Y3Ge5 [#43] by r2SCAN -> calculated density 6.08 g cm⁻³, ΔE vs. competing phases 0 meV/atom, cohesive energy 4.74 eV atom⁻¹, density of states at the Fermi level 0.35 per eV per atom
AgYbS2 [#141] by r2SCAN -> calculated density 6.81 g cm⁻³, ΔE vs. competing phases -24 meV/atom, cohesive energy 4.08 eV atom⁻¹, density of states at the Fermi level 0.89 per eV per atom
chalcopyrite-type zinc silicon phosphide by r2SCAN -> calculated density 3.41 g cm⁻³, ΔE vs. competing phases -156 meV/atom, cohesive energy 3.63 eV atom⁻¹; vs measured: density 3.35 g/cm³ (chalcopyrite, pycnometric)
Ca2PO3N [#62] by r2SCAN -> calculated density 3.33 g cm⁻³, ΔE vs. competing phases -13 meV/atom, cohesive energy 5.63 eV atom⁻¹
zinc-blende cadmium sulfide [#216] by r2SCAN+rVV10 -> calculated density 4.80 g cm⁻³, ΔE vs. competing phases -394 meV/atom, cohesive energy 2.97 eV atom⁻¹; vs measured: density 4.82 g/cm³ (cubic); CdS (P63mc): cohesive energy 538 kJ/mol (heats of formation)
BeFe2O4 (beryllium ferrite) [#62] by r2SCAN+U -> calculated density 4.64 g cm⁻³, ΔE vs. competing phases 29 meV/atom
NbRbSe3 [#36] by r2SCAN+rVV10 -> calculated density 4.87 g cm⁻³, ΔE vs. competing phases 5 meV/atom, cohesive energy 4.27 eV atom⁻¹, density of states at the Fermi level 0.08 per eV per atom
SbS2 [C2/m] by r2SCAN+rVV10 -> calculated density 4.30 g cm⁻³, ΔE vs. competing phases 7 meV/atom, cohesive energy 3.24 eV atom⁻¹